Simulation summary

According to r2SCAN, a (100)-oriented surface of PtZnBi (space group No. 216) has a work function of 4.4 eV.
According to r2SCANh, Bi7ScGe6O24 (space group R3) has a calculated band gap of 4.9 eV.
At the r2SCAN level, a (20-1)-oriented surface of Cu4ScAl3(SO4)8 (space group No. 12) shows a surface energy of 0.3 J/m2.
At the a learned potential (on structures that it relaxed and DFT didn't) level, SrSiF6 (space group No. 166) (ion: F, by: vacancy, directions: 3) shows a migration barrier for F by vacancies in all three directions, by a learned potential of 0.933 eV.
According to r2SCAN+U, FeAlTiO5 (space group Cm) has a bulk modulus of 189 GPa.
At the r2SCAN with spin-orbit coupling level, Aurivillius-phase SrBi2Ta2O9 (space group No. 36) shows a spin splitting at the valence edge in r2SCAN of 2 meV, a linear coefficient of the valence edge's spin splitting in r2SCAN of 0.05 eV Å, a share of Rashba's pattern in the valence edge's spins in r2SCAN of 0.00 %, a spin splitting at the conduction edge in r2SCAN of 7 meV and a linear coefficient of the conduction edge's spin splitting in r2SCAN of 0.29 eV Å.
At the r2SCAN+U+rVV10 level, CuMn2O6 (space group No. 162) shows a density of 5.32 g/cm³, an energy above competing phases of 150 meV/atom and a states at Fermi level of 0.40 per eV per atom.
According to r2SCAN, Ti5In2O2 (space group No. 74) (remark: the magnetic order is undecided) has a largest atomic moment of 0.44 μB, a magnetisation of 0.00 T, a size of the spin polarisation at Fermi level of 0.00 % and a lead of parallel spins over the best other order of -3 meV per magnetic atom.
According to r2SCAN+rVV10, Sc10In3Te3 (space group No. 189) has a largest atomic moment of 0.24 μB, a magnetisation of 0.00 T, a size of the spin polarisation at Fermi level of 0.00 % and a lead of parallel spins over the best other order of -5 meV per magnetic atom.
At the r2SCAN level, a (10-10)-oriented surface of α-B2O3 shows a surface energy of 0.6 J/m2. In the lab, B2O3 (phase not stated) shows a mean surface energy of 0.096 J/m² (solid).
At the r2SCAN level, the (100) surface of wurtzite-derived Zn2SbN3 (space group Cmc21) shows a surface energy of 1.2 J/m2.
According to HSEsol, La2TaNb(PO4)4(SO4)2 (space group No. 1) has a calculated band gap of 4.3 eV.
At the HSE06, as a correction to r2SCAN+rVV10 level, a (010)-oriented surface of CuInSnS3 (space group No. 36) shows an ionisation energy by HSE06 at the most stable face of 4.92 eV and an electron affinity by HSE06 of 3.49 eV.
At the HSE06 level, Sr2AlO3Br (space group P21/c) shows a calculated least direct gap of 5.18 eV.
According to r2SCAN+rVV10, a (201)-oriented surface of La2Cu2Al (space group No. 127) has a work function of 3.4 eV.
At the HSE06 level, CaS3 (space group No. 113) shows a calculated least direct gap of 2.65 eV.
At the G0W0@r2SCAN level, ZnAl4S7 (space group No. 31) shows a calculated excess of the least direct gap over the band gap by G0W0, before the exciton of 0.09 eV.
According to the study of adsorption in HSE06+D4 (starting from r2SCAN's structures), a (210)-oriented surface of NiIrSi (space group No. 62) has an adsorption energy of H by HSE06+D4 of -0.873 eV.
According to r2SCAN, a (131)-oriented surface of Sc3CO2 (space group No. 12) has a surface energy of 1.4 J/m2.
According to r2SCAN, a (130)-oriented surface of Ti4AlN2 (space group No. 63) has a surface energy of 1.9 J/m2.
At the r2SCAN level, V2Mn4Al3 (space group I4/mmm) shows a formation energy of -0.3 eV/atom.
At the the study of a defect (r2SCAN, against HSE06's band edges, with one trapped carrier's self-interaction removed) level, an arsenic-for-sulfur substitution (As_S) in CdZn4Se4S (space group No. 44) shows a defect's formation energy in mid-gap, under the growth that favours it of 0.74 eV.
At the HSE06 level, Cu2CdSn3S8 (space group No. 166) shows a calculated band gap of 1.5 eV.
According to r2SCAN, Lu17Al6HfO36 (space group No. 1) (remark: the magnetic order is undecided) has a largest atomic moment of 0.14 μB and a magnetisation of 0.02 T.
At the HSE06 level, Sc2Zr5O13 (space group No. 146) shows a formation energy of -3.6 eV/atom.
According to r2SCAN+rVV10, LiAcBi (space group No. 129) has a formation energy of -0.9 eV/atom.
At the the study of doping limits (r2SCAN, against HSE06's band edges) level, Zn2AlO2N (space group No. 29) shows a p-type doping limit above the valence-band top of 2.00 eV and a n-type doping limit below the conduction-band bottom of 0.29 eV.
At the r2SCAN+rVV10 level, K3NaW2O8 (space group No. 15) shows a formation energy of -2.4 eV/atom.
According to a hydrogen-like model (on r2SCAN+rVV10's band mass), a bromine-for-sulfur substitution (Br_S) in CdAlSbS (space group No. 160) (remark: a hydrogen-like estimate) has a defect's donor level by HSE06, below the conduction-band bottom of 0.02 eV and a defect's deepest level by HSE06, from the nearer band edge of 0.02 eV.
According to r2SCAN, a (10-10)-oriented surface of Ti3SiN2 (space group No. 194) has a surface energy of 1.6 J/m2.
At the revTPSS level, Ca3Pt3Ga (space group No. 63) shows a volume of 22 Å³/atom.
At the band alignment in G0W0 (on r2SCAN's bands) level, a (0001)-oriented surface of TlDyS2 (space group No. 166) (remark: 4f levels left out) shows an ionisation energy by G0W0 of 4.82 eV and an electron affinity by G0W0 at the most stable face of 2.26 eV.